Computed values

crystal  case  theory  remark  shortest bond from adsorbate Ta to surface F [angstrom]  shortest bond from adsorbate N to surface Si [angstrom]  maximum change in Ta–N bond length upon adsorption [angstrom]  maximum change in C–N bond length upon adsorption [angstrom]  maximum change in C–H bond length upon adsorption [angstrom]
Ta(NMe2)5 adsorbed on Si(100)-(2×1), with one F on each dimer atom  molecular adsorbate, areal density 0.85 nm⁻²  r2SCAN+rVV10  at best metastable, as a reacted form is lower in r2SCAN+rVV10  2.26  1.88  0.353  0.045  -0.016